{"formula": "O vacancy with added 2 F near the interface of SiO2 on the polar faces of 4H-SiC", "case": "0.9 Å into a-SiO₂ from interface 1, SiO₂/4H-SiC(0001) (Si face)", "xc": "r²SCAN", "remark": "one site in one model; not checked against measurements", "binding energy (positive if bound) relative to 2 separate atoms of interstitial F 3.2 Å into the amorphous SiO2 (Fermi level at the VBM of 4H-SiC) [eV]": 7.36, "binding energy (positive if bound) relative to 2 separate atoms of interstitial F 3.2 Å into the amorphous SiO2 (Fermi level at mid-gap of 4H-SiC) [eV]": 4.76, "binding energy (positive if bound) relative to 2 separate atoms of interstitial F 3.2 Å into the amorphous SiO2 (Fermi level at the CBM of 4H-SiC) [eV]": 2.15}